DFT results

formula	symmetry	system	theory	result
tetragonal silicon monophosphide	P42/m	carriers: holes	a model fitted to full electron-phonon transport (PBEsol, on bands fitted to HSE06's)	maximum p-type power factor (direction-averaged, from a model fitted to full matrix elements) 16 μW/(cm K²)
hexagonal ordered W0.5Mo0.5Se2	P-6m2	carriers: holes	a model fitted to full electron-phonon transport (PBEsol, on bands fitted to HSE06's, with spin-orbit coupling)	maximum p-type power factor (direction-averaged, from a model fitted to full matrix elements) 64 μW/(cm K²)
monoclinic Co2Al9	P21/c	-	DFT (r2SCAN)	reflectance at a wavelength of 58.4 nm from time-dependent density functional theory 5.1 %; reflectance at a wavelength of 30.4 nm from time-dependent density functional theory 0.20 %; attenuation length at a wavelength of 58.4 nm from time-dependent DFT 53.4 nm; attenuation length at a wavelength of 30.4 nm from time-dependent DFT 90.8 nm
tetragonal Pd5HgS	P4/mmm	-	DFT (r2SCAN)	middle principal plasma frequency normalised by the highest 0.94; solar-weighted absorptance of a planar surface 39 %; visible light transmission (VLT) at 10 nm film thickness 23 %; plasmonic figure of merit −ε′/ε″ at 633 nm 0.24; reflectance at 633 nm 60 %; ΔR between polarizations at 633 nm 6 points